Calculations on Pt2GaP in No. 31 with DFT (r2SCAN) yield a density of 13.01 g/cm³, an energy above competing phases of 138 meV/atom, a cohesive energy of 4.95 eV/atom and a states at Fermi level of 0.25 per eV per atom. Calculations on CsZr2V3O12 in P213 with DFT (r2SCAN) yield a net magnetic moment of 0.0 μB/atom. Calculations on KMgAs in No. 129 with hybrid DFT (HSE06) yield a calculated least direct gap of 2.03 eV and a calculated band gap with spin-orbit coupling of 1.89 eV. With r2SCAN+U, we obtain for Na4Fe5Ge7O24 in No. 1 a density of 4.45 g/cm³ and an energy above competing phases of 25 meV/atom. With DFT (r2SCAN), we obtain for La2CuGa3 in No. 191 a formation energy of -0.6 eV/atom. Calculations on a (11-23) slab of In6AlAs7 in No. 146 with r2SCAN+rVV10 (remark: may be polar) yield a surface energy of 0.9 J/m2. Calculations on Sr2Mg12Mn4Rh9Pd8 in No. 160 with r2SCAN+rVV10 yield a density of 7.15 g/cm³, an energy above competing phases of 56 meV/atom, a cohesive energy of 4.15 eV/atom and a states at Fermi level of 0.38 per eV per atom. With DFT (r2SCAN), we obtain for Ag2WTe4 in I-42m a density of 6.55 g/cm³ and a cohesive energy of 3.28 eV/atom. Calculations on Li3FeAl2O6 in No. 96 with r2SCAN+U (remark: the magnetic order is undecided) yield a largest atomic moment of 3.80 μB, a magnetisation of 0.45 T and a lead of parallel spins over the best other order of 0.0 meV per magnetic atom. With DFT (r2SCAN), we obtain for a (12-32) slab of Ti2CuAl3 in No. 166 a work function of 4.1 eV. With r2SCAN+U, we obtain for Al3CrO6 in No. 11 a net magnetic moment of 0.0 μB/atom. Calculations on La3SmNi4 in No. 156 with DFT-PBEsol yield an energy to lift an f electron into the empty bands, in the Hubbard-I limit of 5.5 eV. Calculations on CuAlSnGeN4 in No. 82 with hybrid DFT (HSE06) yield a calculated least direct gap of 1.68 eV and a calculated band gap with spin-orbit coupling of 1.36 eV. Calculations on SrSc3HfInCON in No. 63 with DFT (r2SCAN) (remark: the magnetic order is undecided) yield a net magnetic moment of 0.0 μB/atom. With hybrid DFT (HSE06), we obtain for HfNTe in No. 13 a calculated least direct gap of 0.92 eV and a calculated band gap with spin-orbit coupling of 0.24 eV. With DFT-PBEsol, we obtain for Y2Mg7OsAu8Sn9 in Imm2 a formation energy of -0.5 eV/atom.